First-principles data

At the r²SCAN level, an O atom (bonded to 2 In and 1 Ga; 3.17 Å from the defect) at an O vacancy (charge 0; the missing O was bonded to 1 In, 2 Ga and 1 Zn; nearest metals In at 1.6 Å, Ga at 1.7 Å, Ga at 2.3 Å, Zn at 2.8 Å and Ga at 3.4 Å) in amorphous In-Ga-Zn-O (In:Ga:Zn = 2:3:1) (remark: such values missed their lab check; a learned potential made the glass; the sign means little, as η is near 1) shows a nuclear quadrupole coupling constant C_Q of ¹⁷O of 1.85 MHz and a η (EFG) of 0.93.